{"formula": "cubic Rh", "sg": "Fm3̄m", "case": "randomly distributed substitutional Pt on Rh sites, N_defects/N_sites = 5.8/100", "xc": "PBEsol", "typical Pt–Pt nearest-neighbor distance [Å]": 3.43, "typical separation of Pt from its nearest Rh neighbour [Å]": 2.67, "typical Rh–Rh nearest-neighbor distance [Å]": 2.65}